With PBEsol, we obtain for RuRhAs₂ (space group Pmn2₁) a bulk modulus K of 195 GPa.
With r2SCANh, we obtain for Pb₃(PO₄)₂ (lead phosphate) (space group C2/c) a computed lowest direct bandgap of 4.91 eV, a density of 6.59 g/cm3 and a formation energy with respect to competing phases of 18 meV atom⁻¹. Experimentally, it has a density of 7.38 g/cm³ (low-temperature monoclinic, single crystal, directly measured density).
Calculations on SrCaZnGeS5 (space group Pca21) with r2SCAN yield an enthalpy of formation of -1.44 eV per atom.
Calculations on the (111) surface plane of HfZn₃ (space group Fm-3m) with r2SCAN yield a vacuum work function of 4.59 eV.
With r2SCAN+rVV10, we obtain for BiNbO₃ (space group P2₁/c) a density of 7.71 g/cm3, a formation energy with respect to competing phases of 124 meV atom⁻¹, a cohesive energy per atom of 5.76 eV per atom and a total DOS at the Fermi energy of 0.06 per eV per atom.
With r2SCAN, we obtain for Sr₃ZrSe₅ (space group C2/m) an enthalpy of formation of -2.06 eV per atom.
Calculations on Co₃ZnGa₃ (space group P6₃/mmc) with r2SCAN yield a maximum on-site magnetic moment of 1.40 Bohr magnetons, a μ_0M of 0.41 T, a spin polarization ratio at the Fermi energy (absolute value) of 24 % and an E(lowest non-FM order) − E(FM) of 57 meV per magnetic atom.
Calculations on Hf₂VRu₃ (space group P-3m1) (double counting: fixed, bands: r2scan, kelvin: 600) with r2SCAN+DMFT at 600 K with a fixed double counting, paramagnetic yield a band gap of the paramagnetic state from DMFT of 0.0 eV, a DMFT long-time local moment along one axis in the paramagnetic state, maximum over sites of 0.79 Bohr magnetons and a maximum instantaneous local moment along a single axis (DMFT) of 2.00 Bohr magnetons.
Calculations on VCrMn₄Co₆B₆ (space group Pm) with r2SCAN yield a magnetic moment per atom of 1.10 μB per atom.
With r2SCAN+U, we obtain for ScV3O6 (space group P1) a magnetic moment per atom of 0.00 μB per atom.
With r2SCAN+U, we obtain for V₂SiO₆ (space group P1) (remark: the magnetic order is undecided) a maximum on-site magnetic moment of 1.19 Bohr magnetons, a μ_0M of 0.24 T and an E(lowest non-FM order) − E(FM) of 0.0 meV per magnetic atom.
With HSE06, we obtain for Ba2ZnIrO6 (space group R-3m) a computed bandgap energy of 1.90 eV.